Calculated properties

According to DD-RSH-CAM, an interstitial lithium atom (Li_i) in Al7ScN8 in Cm (ordered alloy) (remark: this charge state isn't settled) has a nearest-neighbour Li–N distance, charge state -1 of 1.90 Å.
At the DFT-HSE06 level, Li on Y's site in YAl3N4 in Cm (an ordered alloy) shows a nearest-neighbour Li–N distance, charge state +2 of 1.84 Å, a lithium displacement from the lattice site in the +2 charge state of 0.57 Å, a nearest-neighbour Li–N distance, charge state +1 of 1.89 Å, a lithium displacement from the lattice site in the +1 charge state of 0.48 Å, a nearest-neighbour Li–N distance, charge state 0 of 1.92 Å and a lithium displacement from the lattice site in the 0 charge state of 0.40 Å.